First-principles data

We ran r²SCAN on WAlLuO$_{6}$ (P312, No. 149) and found that its lowest optical phonon frequency at Γ (imaginary shown as negative) is 121.9 cm⁻¹, its average lattice thermal conductivity at 300 K is 7.269 W/(m K), its κ$_{L}$,c(300 K) is 7.128 W/(m K) and its mean κ$_{lat}$ of the monoisotopic crystal at T = 300 K is 7.284 W/(m K).
We ran SevenNet-0 (machine-learned potential) on AlCsC$_{2}$S$_{6}$ (R$\bar{3}$, No. 148) and found that its volume is 24.9 Å³ per atom.
We ran AM05 on AlAu$_{2}$Pt (I$\bar{4}$m2, No. 119) and found that its density of states within about 0.2 eV of the Fermi energy is 0.290 states/eV per atom and its Fermi-surface average of v$_{F}$ is 8.981 10⁵ m/s.
When AuAl (P$\bar{6}$m2, No. 187) (SL with (m, n) = (3, 3)) is calculated with GGA-PBEsol, the density of states within about 0.4 eV of the Fermi energy is 0.339 states/eV per atom, the isotropically averaged Drude plasma energy is 7.195 eV, the ab-plane unscreened plasma frequency is 7.455 eV, the bare c-axis plasma frequency ω$_{p}$,c is 6.645 eV, the mean ρ$_{0}$ × λ over crystal directions is 10.03 10⁻¹⁶ Ω m² and the in-plane ρλ product is 9.105 10⁻¹⁶ Ω m².
We ran r²SCAN on GaNi$_{2}$Zn (P4/mmm, No. 123) and found that its theoretical density is 8.919 g cm⁻³, its mean NN distance is 2.504 Å, its a-axis lattice constant is 3.789 Å, its lattice parameter c is 3.275 Å and its mean bond length between the Zn site and its 12 nearest neighbours is 2.562 Å.
When Sr4NiAu (P4/mmm) is calculated with MACE-MPA-0 (machine-learned potential) (remark: without LO-TO splitting), the highest-frequency Γ mode without LO–TO splitting is 122 cm⁻¹.
When HgCd$_{5}$S$_{4}$Te$_{2}$ (P1, No. 1) is calculated with r²SCAN (remark: doubtful), the orientationally averaged effective hole mass (harmonic average) is 0.238 mₑ.
When RbF2 (I4/mmm) is calculated with HSE06 (remark: without LO-TO splitting), the highest-frequency Γ mode without LO–TO splitting is 430 cm⁻¹.